First-principles data

Within r2SCAN-D4//ωB97X-D3(BJ), the Br⁻ + WO⁺ ion-pair channel of gas-phase WOBr under electron impact (remark: not checked against measurements) is found to have a 0 K thermochemical threshold energy of 8.61 eV.